First-principles data

* Co3Ni2 (R-3m), (10-11)-oriented surface, 6.3 Å thick film: MEAM (force field) surface formation energy 2.04 J m-2
* WMo2Si6 (Fmmm), (001)-oriented surface, 6.8 Å thick film: HSE06 electronic DOS in a window of about ±0.2 eV centered on the Fermi energy 0.389 states/eV per atom
* Zn3Cd3S2SeTe3 (Cm): Stillinger-Weber (force field) isotropic aggregate VS 2.308 km s⁻¹, ΘD (elastic) 255.8 K
* UPd5Al2 (Fmmm), neutral nitrogen in an interstitial position, simulation box of 32 atoms: HSE06 electronic DOS in a window of about ±0.4 eV centered on the Fermi energy 0.261 states/eV per atom, spin polarisation in the vicinity of the Fermi level 2.52 %, total magnetization of the cell 8.751 μ_B, largest local magnetic moment (spin contribution) 1.902 μ_B
* La3Pd2CuIn3 (P-62m), (10-10) surface, 13.2 Å film: SG4 electronic DOS in a window of about ±0.2 eV centered on the Fermi energy 0.787 states/eV per atom
* Hf5MnFe4 (P4/mmm): MS1 total magnetic moment per atom 0.00 μB per atom
* MgRuGa (Amm2), (100)-oriented surface, 10.5 Å thick film: mBEEF (remark: doubtful: it includes the strain energy of another functional's geometry) surface formation energy 1.38 J m-2
* Pt2AuTe3 (P-3m1): PET-MAD-S 1.6 (machine-learned potential) (remark: without LO-TO splitting) highest-frequency Γ mode without LO–TO splitting 183 cm⁻¹
* Na3LiCa2N2I2 (Fmmm), antimony substituting for calcium, site fraction 1/6: PBEsol total magnetization of the cell 1 μ_B, largest local magnetic moment (spin contribution) 0.166 μ_B
* CdHgS2 (R3m), zinc substituting for mercury, site fraction 1/7: PBEsol theoretical maximum gap around the Fermi energy 0.263 eV, theoretical E_LUMO − E_HOMO 0.263 eV
* CsCl-type PdIn, antimony substituting for palladium, site fraction 1/16: r2SCAN+SOC electronic DOS in a window of about ±0.4 eV centered on the Fermi energy 0.319 states/eV per atom
* KLiMgO2 (C2/m): PBEsol (remark: doubtful) orientationally averaged effective hole mass (harmonic average) 2.694 mₑ
* Zr3C, (11-20)-oriented film, thickness ~8 Å, Hf replacing the outermost Zr atoms: PBEsol avg. NN distance rNN 2.378 Å, z_max − z_min of the atomic positions 6.317 Å, nearest-neighbour distance from a substitution site to the rest of the slab 2.134 Å
* TiAlV2C4 (P-1), neutral C vacancy (next to 2 Al, 1 Ti and 3 V), 32-atom cell, from the pure elements: SevenNet-0 (machine-learned potential) defect formation enthalpy ΔHf -0.88 eV
* LaPdSi2 (Cmcm): r²SCAN volumetric mass density 6.355 g/cc, avg. NN distance rNN 2.645 Å, length of lattice vector a 4.349 Å, unit cell dimension b 17.08 Å, c-axis lattice parameter 4.242 Å, average distance from Si to its 3 nearest neighbors 2.453 Å
* GaO (Immm), (010) surface, 4.0 Å film: HSE06 conduction band minimum below the vacuum level 2.46 eV
* LaPdCd (P31m), neutral cadmium antisite on the lanthanum site, 27-atom supercell, elemental reference states: r2SCAN+SOC (remark: doubtful: it includes the strain energy of another functional's geometry) defect formation enthalpy ΔHf 1.61 eV
* Ag2In4AsPTe4 (C222): PBEsol (remark: doubtful: it relaxed to a cell whose proportions differ from the given one's by over 8%) isotropic aggregate VS 1.730 km s⁻¹, ΘD (elastic) 184.5 K
* RbSb (P212121), (001)-oriented surface, 6.4 Å thick film: TM conduction band minimum below the vacuum level 1.28 eV
* Ti5Co (P63/mmc), (10-10) surface, 4.7 Å film: PBEsol surface formation energy 1.93 J m-2
* BaHSI (P63mc), neutral oxygen in an interstitial position, simulation box of 32 atoms: HSE06 theoretical maximum gap around the Fermi energy 4.460 eV, theoretical E_LUMO − E_HOMO 4.460 eV
* Ti3Co2 (P4/mmm): PBEsol (remark: without LO-TO splitting) highest-frequency Γ mode without LO–TO splitting 305 cm⁻¹
* Ta4NbW11 (P-4m2), Hf substituting for W (site 2 of 7), 9.09% Hf: r2SCAN+SOC electronic DOS in a window of about ±0.4 eV centered on the Fermi energy 0.614 states/eV per atom
* Ti3Nb3C2N4 (Pm), neutral C vacancy (next to 4 Nb and 2 Ti), 24-atom cell: PBEsol avg. 1NN radial relaxation around the defect (+ outward, − inward) 0.055 Å, maximum displacement of a host atom from its unrelaxed position 0.138 Å
* Pd2TeSe3 (Pc): PBEsol length of lattice vector a 6.255 Å, unit cell dimension b 6.239 Å, c-axis lattice parameter 6.277 Å
* Zr3Ti4As4 (Immm), neutral native zirconium interstitial, 33-atom supercell, elemental reference states: OFR2 (remark: doubtful: it includes the strain energy of another functional's geometry) defect formation enthalpy ΔHf 2.48 eV
* Y3AuZn2 (P-3m1): PET-OMat-S (machine-learned potential) E_form -0.55 eV atom⁻¹
* IrCu, (100)-oriented film, thickness ≈ 11 Å, indexed as {111} in the underlying cubic cell, Pt substituted for the outermost Cu: HSE06 work function Φ 5.59 eV
* FrSnAs (P63mc), (10-10)-oriented surface, 14.6 Å thick film: HISS+SOC theoretical bandgap 0.00 eV
* SrZrSe3 (Pnma), (010) surface, 5.9 Å film: HSE06 theoretical bandgap 2.32 eV
* YInO3 (yttrium indium oxide) (Pnma): SevenNet-l3i5 (machine-learned potential) E_form -2.51 eV atom⁻¹
* Ga4B2As3Sb3 (P3m1): SG4 c33 151.1 GPa, c44 32.02 GPa, Poisson's ratio (Voigt–Reuss–Hill average) 0.303, Vickers hardness (empirical model) 4.558 GPa